ωB97M-V//r2SCAN+rVV10 run on methylated amorphous SiO2 as a model for SiOCH, with 2.8 Si–CH3 nm⁻² and 1.4 OH nm⁻², 1,2,4-triazole adsorbed, surface cell area 1.45 nm² (remark: not checked against measurements; one patch of a glass that a learned potential made; the slab may have a lower form) finished: adsorption energy for molecular (undissociated) adsorption, negative if favorable = -0.99 eV
ωB97M-V//ωB97X-D3(BJ) run on gaseous GeCpMe3, name: (cyclopentadienyl)trimethylgermane finished: E(cation//cation) − E(cation//neutral) = -0.41 eV
rev-vdW-DF2 run on PtS2 monolayer on a polar single-layer α-In2Se3 substrate, (2×2)/(√3×√3)R30° supercell, polar layer strained to match, polarization pointing toward PtS2 on its tetrahedral side (remark: not checked against measurements) finished: interlayer E_bind = 13.66 meV/Å², van der Waals gap (distance between facing atomic planes) = 3.270 Å, electrostatic potential jump across the slab, top minus bottom vacuum = 1.013 V
HSE06 on r2SCAN+rVV10 geometries run on Sr-doped monoclinic Hf0.5Zr0.5O2 (P21/c) with Sr on 6.25% of cation sites and charge-compensating vacancies on 3.12% of O sites, epitaxial constraint: polar phase (001), biaxial strain 0%, orientation of lowest energy for this phase, 1 SQS, Hf15Zr15Sr2O62 (remark: not checked against measurements) finished: calculated band gap (counting any defect levels) = 5.35 eV
TASK run on H_i near the SiO2/4H-SiC(1-100) interface, on the a-SiO2 side, 5.6 Å from interface 2, bonds: 1 O at charge +1, 1 Si at charge -1 (remark: one site in one model; shallow levels aren't counted) finished: equilibrium defect charge at E_F − E_V = 0, referenced to the 4H-SiC valence band = 1 e, stable charge state at the CBM of 4H-SiC = -1 e
LC-ωPBE-D3(BJ)/SMD//B3LYP-D4 run on Si-F bond cleavage in Si(SiH3)3-F (cluster model of halogen-etched Si) by aqueous OH⁻, plus 4 explicit H2O, etchant conc. 1 M, proceeding associatively (remark: this method missed its lab check) finished: free energy of the pre-reaction complex with respect to the isolated reactants at 25 °C = 16.0 kJ/mol, free energy ΔG of the reaction intermediate referenced to infinitely separated reactants (adduct, 25 °C) = -11.5 kJ/mol, Gibbs free energy of TS2 (Si–F bond cleavage) relative to the separated reactants at 25 °C = 4.1 kJ/mol, product-complex free energy at 25 °C, referenced to the free reactants = -39.2 kJ/mol
CCSD(T) with measured sublimation enthalpies run on the reaction MoO2F2(g) + 1/2 chd(g) → Mo(s) + 1/3 C6H6(g) + CO2(g) + 2 HF(g), chd: 1,3-cyclohexadiene finished: enthalpy of reaction at 298 K = -0.15 eV
r²SCAN run on amorphous InGaZnO4 quenched at 3 K/ps, O atom (bonded to 2 In, 1 Ga and 1 Zn; 3.70 Å from the defect) at an O vacancy holding one H (charge -1; as H on metal; the missing O was bonded to 1 In, 1 Ga and 2 Zn; nearest metals Ga at 1.7 Å, Zn at 1.9 Å, In at 2.4 Å, Zn at 2.5 Å and Ga at 3.5 Å) (remark: not checked against measurements; a learned potential made the glass; it may ionize in a larger cell; metals trap two of the electrons, and in HSE06 such forms are almost never as stable as charge +1; without the cell's charged background, about 0.2 eV higher per unit of positive charge; with the core hole its sign may differ) finished: O 1s XPS binding energy shift (initial-state approximation) referenced to the mean of all O sites in the defect-free film = 0.65 eV, initial-state O 1s core-level binding energy shift relative to the same atom in the defect-free structure = -0.04 eV
r2SCAN ΔSCF on r2SCAN+rVV10 geometries run on bare W(110), O atom (in C6H15O3Si; bonded to C and Si, and to W of the surface; one of 2 alike) of reacted Si(OEt)4 (split into C6H15O3Si (on W) and C2H5O (on W)), coverage 0.88 per nm² (remark: not checked against measurements; other products may be lower) finished: core-level O 1s binding-energy shift (relative to O bonded to C and Si in gaseous Si(OEt)4, after adding the adsorbate-free surface's work function) = -0.43 eV, initial-state part of the O 1s shift (relative to O bonded to C and Si in gaseous Si(OEt)4, after adding the adsorbate-free surface's work function) = 2.27 eV, final-state (screening) part of the O 1s shift (relative to O bonded to C and Si in gaseous Si(OEt)4, after adding the adsorbate-free surface's work function) = -2.70 eV
r2SCAN+rVV10//rev-vdW-DF2 run on the reaction SiN(C(CH3)(NCH3))(CH3)* → Me-amd* + Si* on Si-terminated CoSi2(111), Me-amd: N,N'-dimethylacetamidinate (remark: the same calculation in rev-vdW-DF2 missed its lab check) finished: barrier height from the adsorbed reactant to the transition state = 2.10 eV
rev-vdW-DF2//r2SCAN+rVV10 run on Ru (0001), bare, reaction HfCl4 → HfCl3* + Cl* at a full inhibitor layer of hexafluoroacetylacetone (enol) (bound by Hhfac → C5HO2F6* + ½ H2; 2.5 per nm²), surface cell area 1.57 nm² (remark: not checked against measurements; the inhibitors move aside, over an unknown barrier; the top may be a constrained point on the way into the layer) finished: E_TS − E(separated reactants) = 0.34 eV, shift of the transition-state energy by the inhibitor, inhibited less uninhibited surface, each at its best site = 2.67 eV
HSE06-D3(BJ)//r2SCAN+rVV10 run on Cl-terminated Si(001)-2×1 (except at the reaction site), reaction Br* + H* → HBr(g) (recombinative desorption) at the two atoms of one dimer (Si-Br and Si-H), cell area 2.36 nm² (remark: r2SCAN+rVV10 missed its lab check on barriers; the saddle may be that of another motion) finished: activation energy = 2.52 eV, E(TS) − E(adsorbed products) = 0.13 eV, largest energy rise from any state to any later state along the reaction coordinate, including product desorption = 3.11 eV